When a surface O atom (bonded to Si, and to B of the adsorbate; 0.5 Å below the adsorbate-free surface's top heavy atom; one of 3 alike) beside the adsorbed product of the step O-H* + (O)2BCl* → (O)3B* + HCl (earlier: BCl3 binds at O-H and loses Cl as HCl, then the grafted group loses Cl as HCl to another O-H) on OH-terminated amorphous SiO2 (4.1 OH nm⁻²) (adsorbed at a surface density of 0.69 × 10¹⁴ per cm²) is calculated with HSE06 ΔSCF on r2SCAN+rVV10 geometries (remark: its lab check passed, but had no case like this; one small patch, and a learned potential made the glass; the surface is metastable, as it has a lower form; the product may have lower forms), the core-level O 1s binding energy (from the vacuum level of the adsorbate-free surface, calibrated to one measured line) is 538.25 eV and the core-level O 1s binding-energy shift (relative to the substrate's own line) is 0.08 eV.